1. amorphous HfO2 on amorphous In2O3, In vacancy with added 3 H (charge +6; 3.0 Å into the amorphous In2O3 from the interface; nearest its centre are H at 0.9 Å, O at 1.0 Å and O at 2.0 Å) in a stack: PBEsol on HSE06 geometries (remark: atoms' shifts narrowly missed their lab check; one small model of the interface; includes a wider rearrangement of the stack; an unsure alignment) defect-induced In 3d BE shift in the initial-state approximation (one atom, 2.9 Å from the defect center) 0.72 eV, defect-induced O 1s BE shift in the initial-state approximation (one atom, 3.1 Å from the defect center) 0.49 eV, defect-induced In 3d BE shift in the initial-state approximation (one atom, 3.2 Å from the defect center) 0.74 eV, defect-induced In 3d BE shift in the initial-state approximation (one atom, 3.3 Å from the defect center) 0.58 eV, defect-induced O 1s BE shift in the initial-state approximation (one atom, 3.5 Å from the defect center) 0.47 eV, defect-induced In 3d BE shift in the initial-state approximation (one atom, 3.5 Å from the defect center) 0.54 eV